amorphous SiO2 with 4.1 OH per nm², reaction O-H* + SiH3(NiPr2) → O-SiH2(NiPr2)* + H2 (SiH3(NiPr2) = (diisopropylamino)silane), 1.45 nm² cell by r2SCAN+rVV10 (remark: one patch of a glass that a learned potential made; the slab has a lower form) => Bader net atomic charge of the reacting O at the saddle point -1.55 e, Bader net atomic charge of the reacting Si at the saddle point 2.90 e
amorphous HfO2 with 6.7 OH/nm², reaction O-H* + Hf(MeCp)2Me(OMe) → O-Hf(MeCp)2(OMe)* + CH4 (Hf(MeCp)2Me(OMe) = methoxo(methyl)bis(methylcyclopentadienyl)hafnium), in-plane cell area 1.19 nm² by r2SCAN+rVV10 (remark: one patch of a glass that a learned potential made) => Bader net atomic charge of the reacting O at the saddle point -1.30 e, Bader net atomic charge of the reacting H at the saddle point 0.48 e, Bader net atomic charge of the reacting Hf at the saddle point 2.37 e, Bader net atomic charge of the reacting C at the saddle point -0.43 e
amorphous Al2O3 with 7.2 OH/nm², reaction [CHO2]* + Mo(CO)6 → [CHO2]Mo(CO)5* + CO at a full inhibitor layer of HCOOH (bound by HCOOH + OH* → CHO2* + H2O; 4.5 per nm²), in-plane cell area 1.11 nm² by r2SCAN+rVV10 (remark: one patch of a glass that a learned potential made; the slab has a lower form) => Bader net atomic charge of the reacting O at the saddle point -1.25 e, Bader net atomic charge of the reacting Mo at the saddle point 1.49 e, Bader net atomic charge of the reacting C at the saddle point 1.10 e